Compound, Space group, System, Method, Formation energy [eV per atom], expt.
LaAgRuO4, Pmc21, -, DFT-r2SCAN, -1.9, -
SrZnAl2S5, "P21/c, monoclinic", -, DFT-r2SCAN, -1.5, -
Tc5RuSb, P21/m, -, DFT-r2SCAN, 0.0, -
CaB2H8, "Ccce, orthorhombic", -, DFT-r2SCAN, -0.1, -
SiO2, "C2/m, monoclinic", -, DFT-r2SCAN, -3.0, "SiO2 (phase not stated): formation enthalpy -217.7 kcal/mol (298 K, crystalline)"
Be4Ni3Al5O16, "C2/m, monoclinic", -, DFT-HSE06, -2.5, -
CoB, "P-6m2, hexagonal", -, DFT-r2SCAN, 0.0, -
KCN, "P4/mmm, tetragonal", -, DFT-r2SCAN, -0.3, KCN (Fm-3m): formation enthalpy -26.9 kcal/mol (298 K)
BiVO4, "Cmce, orthorhombic", -, DFT-r2SCAN, -1.9, -
ScGeBO5, P212121, -, DFT-r2SCAN, -2.6, -
CuAsF6, "R-3, rhombohedral", -, DFT-r2SCAN, -2.0, -
HfRh2Sn2, Pmmn, -, DFT-r2SCAN, -0.7, -
NaCu2O3, Cmmm, -, r2SCAN+U, -0.9, -
HfTi3O5, "P-1, triclinic", -, r2SCAN+U, -2.9, -
Sr2Ge3O8, "C2/m, monoclinic", -, DFT-r2SCAN, -2.3, -
pyroxene-type BiGaO3, -, -, DFT-r2SCAN, -1.7, -
2H-TaSe2, "P63/mmc, hexagonal", no spin, r2SCAN+rVV10, -0.9, -
PdGeSb2S6, R-3m, -, r2SCAN+rVV10, -0.2, -
RuTa2O7, Pmmm, -, r2SCAN+rVV10, -2.4, -
ScAl3O6, "Pca21, orthorhombic", -, DFT-r2SCAN, -3.4, -
Sb4Te3, "P-3m1, trigonal", -, r2SCAN+rVV10, -0.1, -
AuRhGe2S6, "Pc, monoclinic", -, r2SCAN+rVV10, -0.4, -
TlOsO3, "P-31c, trigonal", -, DFT-r2SCAN, -1.0, -
Ni3PdSb3, "Pmn21, orthorhombic", -, r2SCAN+rVV10, -0.3, -
Cu5NbO4, "Immm, orthorhombic", -, DFT-r2SCAN, -1.0, -
Be4AlC2HS, "P63mc, hexagonal", -, DFT-r2SCAN, -0.3, -
Sc4As2S3, "P21/m, monoclinic", -, r2SCAN+rVV10, -1.9, -
Au2WSiTe5, P-1, -, r2SCAN+rVV10, 0.0, -
BiSb2Se5, P21/m, -, r2SCAN+rVV10, -0.3, -
KCo2N2, "I4/mcm, tetragonal", -, DFT-r2SCAN, 0.0, -
GaRuO3, P-1, no spin, DFT-r2SCAN, -1.4, -
AgMg2F6, "C2/m, monoclinic", -, DFT-r2SCAN, -2.9, -